{"compound": "gaseous SeOF2", "system": "name: difluorooxoselenium", "method": "binary-encounter-Bethe (BEB) theory on G0W0 levels//ωB97X-D3(BJ)", "remark": "not checked against measurements", "total electron-impact ionization cross section at 15 eV [Å²]": 0.255, "total electron-impact ionization cross section at 20 eV [Å²]": 1.32, "total electron-impact ionization cross section at 30 eV [Å²]": 3.48, "total electron-impact ionization cross section at 50 eV [Å²]": 5.76, "total electron-impact ionization cross section at 70 eV [Å²]": 6.65, "total electron-impact ionization cross section at 100 eV [Å²]": 6.97}